Simulation summary

At the r²SCAN+rVV10 level, a surface Si atom (bonded to 3 Si, and to Si of the adsorbate; 0.3 Å below the adsorbate-free surface's top heavy atom; one of 3 alike) beside the adsorbed product of the step SiCl3* → SiCl2* + Cl* (earlier: Si2Cl6 dissociates at its bond to SiCl3; SiCl3 = trichlorosilyl) on bare Si(100), with buckled dimers (p(2×2)) (coverage 0.85 per nm²) (remark: the product may have lower forms) shows a smallest bonded Si–Si distance of 2.35 angstrom, a longest Si–Si bond length of 2.42 angstrom and a silicon–silicon bond length to the adsorbed species of 2.36 angstrom.